Computed values

At the PBEsol (partly with r²SCAN force constants) + T-matrix and Boltzmann transport level, B on Zn's site in ZnInGaO4 [R3m] (ordered model, charge +1, no free-carrier scattering, 1e20 defects/cm³, 300 K, relaxation-time approximation) (remark: the same calculation in r2SCAN missed its lab check on dopants that give free carriers; the defect's scattering is probably a little low; the real, disordered material conducts heat much less well) shows a MFP below which phonons contribute 50% of the lattice thermal conductivity of 240 nm.